Computed values

bare Ge(100)-p(2x2) slab with buckled dimers compared with an amorphous SiO₂ slab terminated by 4.1 OH per nm², initial uptake of Ge2H6 with no inhibitor, precursor at 10 Pa by transition-state theory on optB88-vdW//r2SCAN+rVV10 (no better than guessing on published processes) (remark: r2SCAN+rVV10 missed its lab check on sticking probabilities; first steps on ideal surfaces, not a film's selectivity; one patch of a glass that a learned potential made; the limits are for a further step that takes 1 s or no time; the slab has a lower form; this approach missed its lab check on selectivity; uptake on bare Ge is rough) => lower bound on log10 of the uptake rate on bare germanium relative to SiO₂ at 600 °C 3.9, upper bound on log10 of the ratio of the uptake rate on bare Ge to that on SiO₂ at 600 °C 5.9